Calculated properties

The etch step (*Si)SiH3 + HCl(g) → *SiH + SiH3Cl(g) (HCl breaking the last Si-Si back bond) on Si(111) with one H bonded to every outermost Si atom (simulation cell with a 1.15 nm² cross-section parallel to the surface) was studied in ωB97M-V//r2SCAN+rVV10 (remark: not checked against measurements), where its adsorption energy before reaction (negative if bound) equals -0.14 eV, its reaction energy (from the separated reactants to the separated products) equals -0.62 eV, its reaction energy (from the separated reactants to the adsorbed products, before desorption) equals -0.83 eV and its desorption energy of the gaseous product equals 0.21 eV.
The etch step (*O)2SiF2 + H2O(g) → (*O)SiF2(OH) + *OH (H2O breaking the Si-O back bond; once the site has reacted with 1 HF) on amorphous SiO₂ with a free OH density of 1.4 nm⁻² (attack on the 1.60 Å bond of the Si with pre-reaction bonds to F (1.58, 1.58 Å) and O (1.59, 1.60 Å), in a cell of 1.45 nm²) was studied in HSE06-D3(BJ)//r2SCAN+rVV10 (remark: not checked against measurements; one patch of a glass that a learned potential made; one site of one small amorphous model; the surface is metastable, as it has a lower form), where its adsorption energy before reaction (negative if bound) equals -0.35 eV, its reaction energy (from the separated reactants to the product) equals -0.06 eV and its reaction energy (from the separated reactants to the product, at the best site found) equals -0.53 eV.